First-principles data

Task: estimate the GGA-PBEsol result for Nb3 Ti1 in P4/mmm, No. 123 (same cell size and shape as TiW3).
Answer: DOS within ~0.2 eV of EF 1.546 states/eV per atom, average electron speed at the Fermi level 4.209 10⁵ m/s, intraband plasma frequency ωp (isotropic average) 8.097 eV, unscreened plasma energy in the basal plane 8.362 eV, c-axis Drude plasma frequency 7.539 eV and direction-averaged ρλ 4.008 10⁻¹⁶ Ω m²

Task: estimate the r²SCAN result for Ti2CGe MAX phase (at p = 9 GPa).
Answer: V/N 13 Å3/atom

Task: estimate the vdW-DF-cx result for zinc-blende cadmium selenide (+0.8% (001) biaxial strain).
Answer: strain-induced change in total energy 0.351 meV atom⁻¹ and mean biaxial stress (tension positive) 0.290 GPa

Task: estimate the GGA-PBEsol result for α-MgH2 in P42/mnm (at 5 GPa).
Answer: calculated direct gap Eg,dir 4.620 eV